Computed values

Within r2SCAN+rVV10, BaPbTe [P4/nmm] is found to have a formation energy of -1.33 eV per atom.

Within r2SCAN+U, NaNi3O6 [C2/m] is found to have a formation energy of -0.98 eV per atom.

Within r²SCAN, K2LiVO4 [Cmc21] is found to have a formation energy of -2.44 eV per atom.

Mg3HgS8 [R-3] was studied in r2SCAN+rVV10, where its formation energy equals -0.86 eV per atom.

BSBr [P212121] was studied in r2SCAN+rVV10, where its formation energy equals -0.48 eV per atom.

Within r2SCAN+U, Ti4O6NF [Cm] is found to have a formation energy of -3.05 eV per atom.

Within HSE, Ba3Sn2O6 [R3c] is found to have a formation energy of -2.17 eV per atom.

Within r2SCAN+rVV10, CsSnSb [P63mc] is found to have a formation energy of -0.45 eV per atom.

Y2TiNb3N8 [Cm] was studied in r²SCAN, where its formation energy equals -1.53 eV per atom.

Within r2SCAN+rVV10, PtTe [P63/mmc] is found to have a formation energy of -0.18 eV per atom.

beryllium tungstate [I41/amd] was studied in HSE, where its formation energy equals -2.25 eV per atom.

Te8Se [C2] was studied in r²SCAN, where its formation energy equals 0.00 eV per atom.

Within r²SCAN, Mn3CoB4 [Amm2] is found to have a formation energy of -0.39 eV per atom.

TlPaO3 [Pm-3m] was studied in r²SCAN, where its formation energy equals -2.95 eV per atom.

omeiite (OsAs2) [Pnnm] was studied in r²SCAN, where its formation energy equals -0.28 eV per atom.

Within r2SCAN+U, Cs3CoO4 [P213] is found to have a formation energy of -1.31 eV per atom.

Within r2SCAN+rVV10, Ba11SnSiAs8 [Iba2] is found to have a formation energy of -1.16 eV per atom.

Within r2SCAN+rVV10, Au6Sn7Si3P12 [R3] is found to have a formation energy of -0.10 eV per atom.

CuPt3O4 [Pmna] was studied in r2SCAN+rVV10, where its formation energy equals -0.57 eV per atom.

Within r²SCAN, Mo6RuGe [Pm-3] is found to have a formation energy of -0.03 eV per atom.

TlSe-type thallium indium selenide was studied in r²SCAN, where its formation energy equals -0.68 eV per atom.

Within r²SCAN, PtAu2O6 [Pnnm] is found to have a formation energy of -0.10 eV per atom.

Within r2SCAN+rVV10, Ba4Bi2N [I4/mmm] is found to have a formation energy of -1.03 eV per atom.

Within r2SCAN+U, CaTiO2 [P63/mmc] is found to have a formation energy of -2.80 eV per atom.